Calculated properties

Task: estimate the ωB97M-V//ωB97X-D3(BJ) result for the gas-phase dissociative electron attachment e⁻ + Rh(C5Me5)(CO) → Rh(CO)⁻ + C5Me5 (remark: not checked against measurements; a ground state's spin is unsure).
Answer: thermodynamic energy threshold E_thr at 0 K 1.92 eV

Task: estimate the B2GP-PLYP-D3(BJ)//ωB97X-D3(BJ) result for the gas-phase electron-impact dissociative ionization RhH(CO)2 + e⁻ → H⁺ + Rh(CO)2 + 2e⁻ (remark: not checked against measurements).
Answer: thermodynamic energy threshold E_thr at 0 K 16.41 eV